ZrRu5Si4 [P4/mmm, #123], +2.25% shear deformation between [001] and [100] / DFT-HSE06 / theoretical VBM–CBM gap 0.0 eV
Ge5S2Se3 [I4/mmm] / DFT-r2SCAN / theoretical VBM–CBM gap 0.0 eV
PdNiGe2 [P4mm, #99] / DFT-HSE06 / theoretical VBM–CBM gap 0.0 eV
ordered Ge1.5Si1.5N4 [R3, #146], +1.5% [0001] uniaxial strain / DFT-HSE06 / theoretical VBM–CBM gap 4.6 eV